Simulation summary

We ran r²SCAN on HSE06 geometries on B on the Si site complexed with B on the Si site in alpha-quartz SiO2 (P3221, no. 154) (charge -1, spin 1/2, about C1 symmetry, nucleus: B with 4 O at 1.43 to 1.59 Å, part of the defect, 1.59 Å from the atom with the most spin) (remark: in a test radical the isotropic part was over 25% off the all-electron value) and found that its ¹¹B Fermi contact term A_iso is -17.5 MHz and its A_dip(¹¹B) (A∥ = A_iso + 2A_dip) is 2.89 MHz.
We ran harmonic transition-state theory on rev-vdW-DF2 on N2* → 2 N* on Co/Si-terminated CoSi2(110) (remark: this method missed its lab check on barriers; a much lower path may exist) and found that its log10 k_f(200 °C) in s⁻¹ is -7.3, its log10 k_f(300 °C) in s⁻¹ is -4.0, its log10 k_f(400 °C) in s⁻¹ is -1.7, its 300 °C reverse rate constant per site at unit coverages, log10(k/s⁻¹) is -3.7 and its log₁₀ of the surface reaction probability per collision from the gas phase at 300 °C is -14.1.
When the band of the antisymmetric N-H stretch of weakly hydrogen-bonded NH2 bonded to Si (2 modes per cell) at the reacting site before the step N-H* + SiMe3Cl → N-SiMe2Cl* + CH4 on (0001) surface of β-Si3N4 bearing 6.0 NH2 and 6.0 NH per square nanometer (slab model with a cell area of 1.5 nm²) is calculated with HSE06-D3(BJ) (remark: such values missed their lab check in r2SCAN+rVV10), the harmonic freq. (intensity-weighted avg.) is 3653 1/cm.
When an O atom (bonded to 1 H at 0.98 Å and 2 Si at 1.74 Å; bonded to the added H; 5.2 Å into the amorphous SiO2 from the interface) at interstitial H (charge +1; 5.1 Å into the amorphous SiO2 from the interface) in a stack of SiO2/Si(111) is calculated with r²SCAN ΔSCF on HSE06 geometries (remark: atoms' shifts narrowly missed their lab check; one small model of the interface; a final state kept from drawing electrons into an empty level), the O 1s CLS vs. the same atom with the defect absent is 4.19 eV.
When N on the O site complexed with an O-site vacancy in monoclinic HfO2 (P21/c, no. 14) (charge 0, spin 1/2, on the O site with 4 Hf at a mean 2.20 Å and the O site with 3 Hf at a mean 2.08 Å, about C1 symmetry, nucleus: Hf with 6 O at 2.03 to 2.23 Å, with the most spin) is calculated with r²SCAN on HSE06 geometries (remark: hardly checked against measurements for such a metal; the orbital term is left out, and may be large; the isotropic part lacks core polarization), the isotropic hyperfine coupling constant of ¹⁷⁷Hf is 181 MHz and the axial hyperfine constant b of hafnium-177 with A∥ = a + 2b is 12.9 MHz.
We ran RPBE-D3//r²SCAN+rVV10 on BCl3 on the 2×1 Ge(100) surface, each dimer half OH- and half H-terminated, with the OH ends all on one side of the row (coverage 0.78 per nm², reacted: split into BOHCl2 (with OH from the surface, unbound) and Cl (on Ge), 1 B-Cl bond opened) (remark: not checked against measurements; other products may be lower) and found that its energy change on reactive adsorption of the gas-phase molecule (negative if exothermic) is -1.74 eV.
When the aqueous cleavage of the Ti-O bond of TiF3-OTi(OH)3 (a cluster model of TiO2) by HF2⁻ (3 further explicit waters, etchant at 1 mol/L, a path on which the metal first binds the new group) is calculated with LC-ωPBE-D3(BJ)/SMD//B3LYP-D4 (remark: this method missed its lab check; the change with temperature is unreliable; the metal has fewer neighbors than in many solids, so may react far more easily than its film; the metal may hold too few waters; ωB97M-V's barriers on metals are below measured ones; forms with a further bridge, which can be much lower, were left out), the decadic logarithm of the Eyring–Polanyi rate per bond in s⁻¹ at 80 °C with etchant at 1 mol dm⁻³ is 6.7.
When an O atom (bonded to 2 Si at 1.59 to 1.64 Å with an angle of 143°; 3.4 Å into the amorphous SiO2 from the electrode's outer plane) in a stack of amorphous HfO2/amorphous SiO2 stack sandwiched between TiN(001) electrodes with 1.7 additional oxygen atoms/nm² is calculated with r²SCAN ΔSCF (remark: atoms' shifts narrowly missed their lab check; one small model of the interface; the oxide's binding energies are probably too high), the binding energy of the oxygen 1s core level from the Fermi energy, calibrated using one experimental line is 532.52 eV.